Calculated properties

TiAu2 (I4/mmm)
functional: DFT (PBEsol)
a: 3.422 Å
cell parameter along the c axis: 8.500 Å
theoretical density: 14.74 g/cm³
mean NN distance: 2.796 Å
Au–neighbour distance averaged over the 10 closest atoms: 2.812 Å
lab value: a = 3.419, c = 8.514 Å (C11b)

rubidium manganese bromide Rb2MnBr4 (I4/mmm)
functional: DFT (PBEsol)
remark: not the ground state
calculated VBM–CBM gap: 0.73 eV

Hf-Au-Ga compound HfAuGa (F-43m)
functional: DFT (PBEsol)
V/N: 19.7 A^3/atom

Ti6GeSb (C2/m), superlattice with 2/2 periodicity
functional: r2SCAN meta-GGA
reflectivity R(λ = 589 nm): 53.80 %
real part of the complex refractive index at 589 nm: 3.046
extinction coefficient k at 589 nm: 3.163
real part of the complex refractive index at 193 nm: 1.717
extinction coefficient k at 193 nm: 2.409

Mg-Ru-Ag compound Mg2RuAg (P4/mmm)
functional: HSE06 hybrid DFT
Debye temperature derived from elastic moduli: 381.3 K

yttrium gallium germanide YGaGe2 (P4/mmm)
functional: r2SCAN meta-GGA
calculated VBM–CBM gap: 0.00 eV

Hf-Fe-Zn-Ag compound HfFeZn2Ag2 (P-4m2), superlattice with 2/2 periodicity
functional: DFT (PBEsol)
isotropic aggregate VP: 4.390 km/s
transverse sound velocity vt of the polycrystalline aggregate: 2.233 km/s
Debye temperature derived from elastic moduli: 297.6 K

ordered Zr2Se0.5S0.5 (C2/m)
functional: HSE06 hybrid DFT
calculated VBM–CBM gap: 0.00 eV

Ta-W-Ru-In compound TaWRu4In2 (P-3m1), superlattice with 3/3 periodicity
functional: PET-OMat-S (machine-learned potential)
formation energy from the elements: -0.08 eV/atom

magnesium zirconium trioxide (R3c)
functional: r2SCAN50
calculated VBM–CBM gap: 9.99 eV

calcium copper bismuth antimonide Ca2Cu2BiSb (P-4m2), superlattice with 2/2 periodicity
functional: DFT (PBEsol)
near-Fermi-level density of states (DOS, window half-width ≈ 0.4 eV): 0.076 states/eV per atom

Ba2BiSbO6 (Cm), 2 + 2 superlattice
functional: HSE06 hybrid DFT
theoretical density: 7.363 g/cm³
mean NN distance: 2.171 Å
a: 10.38 Å
b-axis lattice constant: 6.013 Å
cell parameter along the c axis: 10.72 Å
lattice parameter β (conventional cell): 108.9 degrees

Nb2Mo4Co3Ru3 (Pmm2), 1 + 1 superlattice
functional: DFT-LDA
remark: doubtful: it includes the strain energy of another functional's geometry
formation energy from the elements: 0.11 eV/atom

FrKAgAuTe2 (P-3m1), superlattice with 2/2 periodicity
functional: HSE06 hybrid DFT
formation energy from the elements: -0.73 eV/atom

Sc3Ru2Fe (Cmmm)
functional: DFT (PBEsol)
V/N: 15.7 A^3/atom

Sc-Ru-Co compound Sc3Ru2Co (P4/mmm)
functional: r2SCAN meta-GGA
calculated VBM–CBM gap: 0.00 eV

Cu5Sn (R32)
functional: HSE06 hybrid DFT
V/N: 13.6 A^3/atom

SnAt2, nanosheet, bilayer, 180° twist, At on top of Sn
functional: HSE06 hybrid DFT
E_vac − E_VBM: 5.72 eV

manganese nickel nitride MnNiN (P2/m), superlattice with 1/1 periodicity
functional: DFT (PBEsol)
formation energy from the elements: -0.24 eV/atom

Zn4SSeTe2 (I-4)
functional: Stillinger-Weber (force field)
bulk modulus K: 83 GPa

Sc2Rh4Ni2BC (P4/mmm), superlattice with 1/1 periodicity
functional: SevenNet-0 (machine-learned potential)
V/N: 13.5 A^3/atom

RuBC (P21/m), 2 + 2 superlattice
functional: MACE-MPA-0 (machine-learned potential)
bulk modulus K: 218 GPa

AgIn3SbAsSe2 (Pm), 2 + 2 superlattice
functional: r2SCAN meta-GGA
formation energy from the elements: -0.40 eV/atom

Co-Pt-Ni compound Co4PtNi (P6/mmm)
functional: PET-OMat-S (machine-learned potential)
formation energy from the elements: 0.01 eV/atom

Ta-Pd compound Ta2Pd (I4/mcm)
functional: r2SCAN meta-GGA
formation energy from the elements: -0.09 eV/atom

ordered MnPd2Si0.5Ge0.5 (Amm2), superlattice with 1/1 periodicity
functional: DFT (PBEsol)
near-Fermi-level density of states (DOS, window half-width ≈ 0.4 eV): 0.442 states/eV per atom
spin polarization near the Fermi level: -23.59 %
maximum atom-resolved spin moment: 3.799 μB

lutetium bismuth oxide LuBiO4 (C2/c)
functional: HSE06 hybrid DFT
remark: doubtful: the cell may not be fully relaxed
CBM effective mass: 0.32 m_0

Rh-Pt-Al compound Rh2PtAl4 (R-3m)
functional: DFT (PBEsol)
V/N: 14.7 A^3/atom

Rh-Pt-Ti compound Rh2PtTi4 (R-3m)
functional: HSE06 hybrid DFT
formation energy from the elements: -0.72 eV/atom

Ti-Zn compound Ti3Zn (Pm-3m)
functional: TPSS
near-Fermi-level density of states (DOS, window half-width ≈ 0.4 eV): 1.205 states/eV per atom

copper silver indium telluride CuAgIn2Te4 (Pm), superlattice with 2/2 periodicity
functional: r2SCAN meta-GGA
theoretical density: 5.840 g/cm³
mean NN distance: 2.696 Å
a: 9.007 Å
b-axis lattice constant: 4.521 Å
cell parameter along the c axis: 12.73 Å
lattice parameter β (conventional cell): 90.22 degrees

Co-Cu-Ni-Ag compound Co2Cu2NiAg (Amm2), superlattice with 1/1 periodicity
functional: DFT (PBEsol)
magnetization M: 0.64 μB/atom